* Rb2SrBr4 in Pbam: r2SCAN+rVV10 shifted to the HSE06 gap RI at 589 nm (along a) 1.68, index of refraction along b at a wavelength of 589 nm 1.67, n_c(589 nm) 1.68
* Cs2KTiBr6 (cesium potassium titanium bromide) in Immm, No. 71: r2SCAN+U+rVV10 shifted to the HSE06 gap RI at 589 nm (along a) 1.83, index of refraction along b at a wavelength of 589 nm 1.82, n_c(589 nm) 1.81
* Ca2MnFeO5 (calcium manganese iron oxide) in Pnma, No. 62: r2SCAN+U shifted to the HSE06 gap RI at 589 nm (along a) 2.09, index of refraction along b at a wavelength of 589 nm 2.11, n_c(589 nm) 2.10
* Lu2W3O12 (lutetium tungsten oxide) in C2/c, No. 15: r2SCAN shifted to the HSE06 gap index of refraction along b at a wavelength of 589 nm 2.07, refractive index at 589 nm for light polarized at 34° to a 2.11, 589 nm refractive index for polarization 54° off the c-axis 2.15
* CsRbAgP (cesium rubidium silver phosphide) in Ama2, No. 40: r2SCAN+rVV10 shifted to the HSE06 gap RI at 589 nm (along a) 3.31, index of refraction along b at a wavelength of 589 nm 3.38, n_c(589 nm) 2.61
* C12H8S4 in P-1: r2SCAN+rVV10 shifted to the HSE06 gap refractive index at 589 nm for light polarized at 39° to b 1.82, refractive index at 589 nm for light polarized at 15° to a 2.07, n (λ = 589 nm, E nearly ⊥ ab) 2.35
* C5H8O3S2 in P21/c, No. 14: r2SCAN+rVV10 shifted to the HSE06 gap refractive index at 589 nm for light polarized at 13° to a 1.69, index of refraction along b at a wavelength of 589 nm 1.76, 589 nm refractive index for polarization 24° off the c-axis 1.88
* C9H12N4O in P21, No. 4: r2SCAN+rVV10 shifted to the HSE06 gap index of refraction along b at a wavelength of 589 nm 1.74, n(589 nm) for E ⊥ bc 1.74, n_c(589 nm) 1.84
* Sr2MnO4 (strontium manganese oxide) in P21/c, No. 14: r2SCAN+U shifted to the HSE06 gap n_c(589 nm) 1.97, n(589 nm) for E ⊥ bc 2.04, index of refraction along b at a wavelength of 589 nm 2.06
* CrCl3·6H2O in C2/c: r2SCAN+U+rVV10 shifted to the HSE06 gap refractive index at 589 nm for light polarized at 18° to a 1.60, index of refraction along b at a wavelength of 589 nm 1.62, 589 nm refractive index for polarization 23° off the c-axis 1.72
* K2Li2CeS4 (potassium lithium cerium sulfide) in C2/m, No. 12: r2SCAN shifted to the HSE06 gap n (λ = 589 nm, E nearly ⊥ ab) 2.19, refractive index at 589 nm for light polarized at 10° to a 2.39, index of refraction along b at a wavelength of 589 nm 2.42
* Ca3Ce2ThP6 (calcium cerium thorium phosphide) in C2/m, No. 12: r2SCAN+rVV10 shifted to the HSE06 gap index of refraction along b at a wavelength of 589 nm 3.73, 589 nm refractive index for polarization 4° off the c-axis 3.06, n(589 nm) nearly ⊥ bc 3.72
* C12H10ClN3O4 in P-1, No. 2: r2SCAN+rVV10 shifted to the HSE06 gap refractive index at 589 nm for light polarized at 41° to a 1.67, refractive index at 589 nm for light polarized at 20° to b 1.96, 589 nm refractive index for polarization 27° off the c-axis 2.08
* Bi2NpMoO8 (bismuth neptunium molybdenum oxide) in Cmmm, No. 65: r2SCAN shifted to the HSE06 gap RI at 589 nm (along a) 2.87, index of refraction along b at a wavelength of 589 nm 2.81, n_c(589 nm) 2.87
* Gd3Fe4CmO12 in Pm: r2SCAN+U shifted to the HSE06 gap index of refraction along b at a wavelength of 589 nm 2.30, refractive index at 589 nm for light polarized at 4° to a 2.32, n (λ = 589 nm, E nearly ⊥ ab) 2.34
* InAtBr2 in C2/m, No. 12: r2SCAN shifted to the HSE06 gap + SOC refractive index at 589 nm for light polarized at 34° to a 2.29, index of refraction along b at a wavelength of 589 nm 2.55, 589 nm refractive index for polarization 48° off the c-axis 2.89
* C8H12N2O5 in P-1, No. 2: r2SCAN+rVV10 shifted to the HSE06 gap refractive index at 589 nm for light polarized at 54° to b 1.53, refractive index at 589 nm for light polarized at 27° to a 1.60, refractive index at 589 nm for light polarized at 37° to b 1.69
* C4H11NO4 in Pca21, No. 29: r2SCAN+rVV10 shifted to the HSE06 gap RI at 589 nm (along a) 1.60, index of refraction along b at a wavelength of 589 nm 1.56, n_c(589 nm) 1.52
* KVOF4 in P21/c: r2SCAN shifted to the HSE06 gap refractive index at 589 nm for light polarized at 25° to a 1.62, index of refraction along b at a wavelength of 589 nm 1.64, 589 nm refractive index for polarization 20° off the c-axis 1.72
* TlCeMo2O8 (thallium cerium molybdenum oxide) in P-3m1, No. 164: r2SCAN+U shifted to the HSE06 gap refractive index at 589 nm (E ⊥ c) 1.85, n_c(589 nm) 1.89
* Na3InCr2Se6 (sodium indium chromium selenide) in C2/m, No. 12: r2SCAN shifted to the HSE06 gap n (λ = 589 nm, E nearly ⊥ ab) 2.92, index of refraction along b at a wavelength of 589 nm 3.47, refractive index at 589 nm for light polarized at 3° to a 3.50
* Na4U3MoN8 (sodium uranium molybdenum nitride) in R-3m, No. 166: r2SCAN shifted to the HSE06 gap refractive index at 589 nm (E ⊥ c) 2.62, n_c(589 nm) 2.32
* YAgS2 (yttrium silver sulfide) in P-421m, No. 113: r2SCAN shifted to the HSE06 gap refractive index at 589 nm (E ⊥ c) 2.79, n_c(589 nm) 2.69
* C20H22CuO4 in P-1, No. 2: r2SCAN+rVV10 shifted to the HSE06 gap refractive index at 589 nm for light polarized at 46° to b 1.54, 589 nm refractive index for polarization 21° off the c-axis 1.90, refractive index at 589 nm for light polarized at 34° to a 2.17
* RbNi2Se3 (rubidium nickel selenide) in R-3m, No. 166: r2SCAN shifted to the HSE06 gap refractive index at 589 nm (E ⊥ c) 4.17, n_c(589 nm) 2.69
* Cs2PbAt2Cl2 in I4/mmm, No. 139: r2SCAN shifted to the HSE06 gap + SOC refractive index at 589 nm (E ⊥ c) 2.07, n_c(589 nm) 2.69
* GdCl2 (gadolinium chloride) in R3m, No. 160: r2SCAN+rVV10 shifted to the HSE06 gap refractive index at 589 nm (E ⊥ c) 3.07, n_c(589 nm) 2.03
* Bi2SiO5 in C2/c, No. 15: r2SCAN shifted to the HSE06 gap + SOC n(589 nm) for E ⊥ bc 2.24, index of refraction along b at a wavelength of 589 nm 2.25, n_c(589 nm) 2.29
* Sr3GeO5 in P4/ncc, No. 130: r2SCAN shifted to the HSE06 gap refractive index at 589 nm (E ⊥ c) 1.80, n_c(589 nm) 1.82
* EuCuSeF in P4/nmm, No. 129: r2SCAN shifted to the HSE06 gap refractive index at 589 nm (E ⊥ c) 2.71, n_c(589 nm) 2.50
* Ba4ZrTi3O12 (barium zirconium titanium oxide) in R-3m, No. 166: r2SCAN shifted to the HSE06 gap refractive index at 589 nm (E ⊥ c) 2.16, n_c(589 nm) 2.19
* K2BaSn2S4 (potassium barium tin sulfide) in C2/m, No. 12: r2SCAN+rVV10 shifted to the HSE06 gap refractive index at 589 nm for light polarized at 29° to a 2.28, 589 nm refractive index for polarization 57° off the c-axis 2.49, index of refraction along b at a wavelength of 589 nm 4.78